Computed values

## GeSi14C (space group P3m1), As on the Ge site, sublattice concentration 1/4
GFN1-xTB (tight binding) results
average DOS within approximately ±0.4 eV of the Fermi level: 0.136 states/eV per atom

## Pt2SSe2Te (space group P3m1)
optB88-vdW results
average DOS within approximately ±0.4 eV of the Fermi level: 0.281 states/eV per atom

## TaMoS2Te2 (space group P-6m2), neutral Mo interstitial, supercell of 24 atoms
DFT (r2SCAN) results
average DOS within approximately ±0.4 eV of the Fermi level: 0.555 states/eV per atom

## Fe3Co2Pt (space group P2/m)
DFT (r2SCAN) results
average DOS within approximately ±0.4 eV of the Fermi level: 0.539 states/eV per atom
spin polarization near EF: -53.24 %
maximum local spin moment: 3.113 Bohr magnetons

## ZrCrN2 (space group P-6m2)
TPSS results
average DOS within approximately ±0.4 eV of the Fermi level: 0.539 states/eV per atom
spin polarization near EF: 34.50 %
maximum local spin moment: 1.789 Bohr magnetons

## ZrTiSi4 (space group Amm2)
DFT (r2SCAN) results
average DOS within approximately ±0.4 eV of the Fermi level: 0.250 states/eV per atom

## TiMoSe4 (space group P-6m2), Nb substituting for Ti, 25% Nb
GFN1-xTB (tight binding) results
remark: doubtful: it relaxed to a cell whose proportions differ from the given one's by over 8%
average DOS within approximately ±0.4 eV of the Fermi level: 0.580 states/eV per atom

## Ti4AlN5 (space group R-3m), O on the N site (site 1 of 3), 6.67% O substitution
DFT (PBE) results
average DOS within approximately ±0.4 eV of the Fermi level: 0.340 states/eV per atom

## LaY (space group P-6m2)
DFT (PBEsol) results
average DOS within approximately ±0.4 eV of the Fermi level: 1.662 states/eV per atom

## LiMg6MnO8 (space group P4/mmm)
DFT (PBE) results
average DOS within approximately ±0.4 eV of the Fermi level: 0.044 states/eV per atom
spin polarization near EF: 47.35 %
maximum local spin moment: 3.612 Bohr magnetons

## Zr2NbWC4 (space group P-1)
rSCAN results
average DOS within approximately ±0.4 eV of the Fermi level: 0.308 states/eV per atom

## Ta2Mo2SSe7 (space group P3m1), neutral Mo monovacancy (site 1 of 2), supercell of 36 atoms
PBE+D3(BJ) results
average DOS within approximately ±0.4 eV of the Fermi level: 0.631 states/eV per atom